Simulation summary

Q: What does DFT-HSE06 give for the Mo-W-Pt-Cu compound Mo2WPt6Cu3 (Cmmm)?
A: The mean density of states in a window of roughly ±0.4 eV centred on EF is 0.408 states/eV per atom.

Q: What does vdW-DF3-opt2 give for Ta2MoWSi2C6 (Cm) (+2.4% biaxial strain in the (001) plane, other dimensions held)?
A: The mean density of states in a window of roughly ±0.4 eV centred on EF is 0.448 states/eV per atom.

Task: estimate the DFT-PBEsol result for the indium ruthenium oxide InRuO3 (Pnma).
Answer: mean density of states in a window of roughly ±0.4 eV centred on EF 0.579 states/eV per atom, spin polarisation of the electronic states near the Fermi level -28.01 % and maximum local spin moment 0.688 μB

Task: estimate the DFT-PBEsol result for the calcium gallium phosphide Ca5Ga2P4 (Cmce).
Answer: mean density of states in a window of roughly ±0.4 eV centred on EF 0.204 states/eV per atom

Task: estimate the DFT-r2SCAN result for the La-Zn-Ag-Ga compound La4ZnAg2Ga (R-3m) (R-3m order with 100% unlike pairs).
Answer: mean density of states in a window of roughly ±0.4 eV centred on EF 0.959 states/eV per atom

Q: What does DFT (LDA) give for the Mn-In compound MnIn12 (Im-3) (at 3 GPa)?
A: The mean density of states in a window of roughly ±0.4 eV centred on EF is 0.521 states/eV per atom, the spin polarisation of the electronic states near the Fermi level is -18.89 % and the maximum local spin moment is 3.223 μB.

Q: What does r2SCAN+D3(BJ) give for CdGeO6Te (P-31m) (-1.5% biaxial strain in the (0001) plane, other dimensions held)?
A: The mean density of states in a window of roughly ±0.4 eV centred on EF is 0.520 states/eV per atom, the ΔE vs. the undeformed cell is 7.431 meV/atom and the avg. in-plane stress (+ = tension) is -6.236 GPa.

Q: What does DFT-r2SCAN give for the Ti-Cr-Mn compound Ti5CrMn6 (Immm) (on the lattice of V5CrMn6)?
A: The mean density of states in a window of roughly ±0.4 eV centred on EF is 0.813 states/eV per atom.

Task: estimate the DFT-r2SCAN result for La4BiS7 (P-4m2) (at 2 GPa).
Answer: mean density of states in a window of roughly ±0.4 eV centred on EF 0.203 states/eV per atom

Task: estimate the HSE12 result for the lutetium silicide Lu3Si (Pm-3m).
Answer: mean density of states in a window of roughly ±0.4 eV centred on EF 0.815 states/eV per atom

Q: What does DFT-r2SCAN give for the vanadium ruthenium zinc silicide V2Ru4ZnSi (P4/nmm) (+1.5% biaxial strain in the (100) plane)?
A: The mean density of states in a window of roughly ±0.4 eV centred on EF is 0.274 states/eV per atom, the ΔE vs. the undeformed cell is 8.134 meV/atom and the avg. in-plane stress (+ = tension) is 6.469 GPa.

Q: What does DFT-HSE06 give for Mo4Rh8Co3Ni (Cm) (-1% biaxial strain in the (010) plane)?
A: The mean density of states in a window of roughly ±0.4 eV centred on EF is 0.419 states/eV per atom, the spin polarisation of the electronic states near the Fermi level is 18.77 % and the maximum local spin moment is 2.223 μB.

Q: What does r2SCAN+D3(BJ) give for the molybdenum niobium tin sulfide Mo2NbSnS8 (Amm2) (-0.8% uniaxial strain along [001])?
A: The mean density of states in a window of roughly ±0.4 eV centred on EF is 0.369 states/eV per atom, the ΔE vs. the undeformed cell is 0.382 meV/atom and the applied uniaxial stress (σ > 0 for tension) is -0.911 GPa.

Task: estimate the DFT-HSE06 result for GeNi3Se4 (Pmm2).
Answer: mean density of states in a window of roughly ±0.4 eV centred on EF 0.574 states/eV per atom

Q: What does DFT-HSE06 give for the Ir-In compound IrIn2 (Fddd)?
A: The mean density of states in a window of roughly ±0.4 eV centred on EF is 0.398 states/eV per atom.

Task: estimate the DFT-HSE06 result for VMoB3 (Cmcm).
Answer: mean density of states in a window of roughly ±0.4 eV centred on EF 0.289 states/eV per atom